First-principles data

When a substitutional antimony impurity at the tellurium site (site 3 of 6) in monoclinic ZrTiSeTe3 (Pm, monoclinic) (16.7% Sb) is calculated with LDA, the mean density of states in a window of roughly ±0.4 eV centred on E_F is 0.472 states/eV per atom.
We ran r²SCAN on orthorhombic NbMoIr2Si2 (Pmc21, orthorhombic) and found that its mean density of states in a window of roughly ±0.4 eV centred on E_F is 0.395 states/eV per atom, its spin polarization near the Fermi level is 3.88 % and its maximum atom-resolved spin moment is 0.691 μ_B.
When rhombohedral tetraindium tritelluride (R-3m, rhombohedral) is calculated with r2SCAN+SOC, the mean density of states in a window of roughly ±0.4 eV centred on E_F is 0.406 states/eV per atom.
We ran r²SCAN on a neutral vacant germanium site (next to 3 Fe and 6 Hf) in trigonal HfFeGe (P31m, trigonal) (27-atom cell) and found that its mean density of states in a window of roughly ±0.4 eV centred on E_F is 0.681 states/eV per atom, its spin polarization near the Fermi level is -30.26 %, its total spin moment per cell is 15.99 μ_B and its maximum atom-resolved spin moment is 2.401 μ_B.
When a substitutional aluminum impurity at the tin site in rhombohedral SnSiGe2 (R3m, rhombohedral) (1 in 7) is calculated with PBEsol, the mean density of states in a window of roughly ±0.4 eV centred on E_F is 0.122 states/eV per atom.
When a substitutional boron impurity at the silicon site (site 1 of 5) in hexagonal CSi5 (P-6m2, hexagonal) (10% B) is calculated with GFN1-xTB (tight binding), the mean density of states in a window of roughly ±0.4 eV centred on E_F is 0.226 states/eV per atom.
When a substitutional copper impurity at the iron site in cubic FePtNi6 (Fm-3m, cubic) (1 in 4) is calculated with r²SCAN, the mean density of states in a window of roughly ±0.4 eV centred on E_F is 0.843 states/eV per atom, the spin polarization near the Fermi level is -61.59 %, the total spin moment per cell is 26.83 μ_B and the maximum atom-resolved spin moment is 3.228 μ_B.
We ran PBEsol on a neutral O interstitial in CuGaS2 (R-3m) (28-atom cell) and found that its mean density of states in a window of roughly ±0.4 eV centred on E_F is 0.211 states/eV per atom.